PBEsol on HSE06 geometries run on corundum (alumina), pair made of fluorine at the oxygen position and lanthanum at the aluminum position, charge 0, spin 1/2, about C1 symmetry, nucleus: F with 1 Al at 1.75 Å and 1 La at 2.22 Å, part of the defect, 2.72 Å from the atom with the most spin (remark: this charge is never the stable one; in a test radical the isotropic part was over 25% off the all-electron value) finished: a_iso(¹⁹F) = 540 MHz, ¹⁹F dipolar hyperfine coupling T (A∥ = A_iso + 2T) = 100 MHz
r2SCAN on HSE06 geometries run on wurtzite GaN [P63mc], F on N's site next to In on Ga's site, charge +1, spin 1/2, about Cs symmetry, nucleus: F with 3 Ga at 2.06 to 2.10 Å, part of the defect, 2.56 Å from the atom with the most spin (remark: this charge is never the stable one; in a test radical the isotropic part was over 25% off the all-electron value) finished: a_iso(¹⁹F) = 1478 MHz, ¹⁹F dipolar hyperfine coupling T (A∥ = A_iso + 2T) = 108 MHz
DD-PBE0 on HSE06 geometries run on magnesium oxide, pair made of boron at the magnesium position and fluorine at the oxygen position, charge -1, spin 1/2, about Cs symmetry, nucleus: F with 4 Mg at 1.88 to 2.18 Å, part of the defect, 2.55 Å from the atom with the most spin finished: a_iso(¹⁹F) = 49.6 MHz, ¹⁹F dipolar hyperfine coupling T (A∥ = A_iso + 2T) = 16.4 MHz, Voronoi spin population of the atom = 0.012 electrons